First-principles data

Compound; Space group; Case; Theory; ΔE vs. the undeformed cell [meV/atom]; Mean in-plane normal stress in the tension-positive convention [GPa]
h-BaTiO3; -; -1% biaxial strain parallel to (0001); rigid-ion Morse (force field); 2.703; -3.317
hexagonal LiO; P63/mmc, hexagonal; +1.5% biaxial strain parallel to (0001); r²SCAN; 2.401; 3.382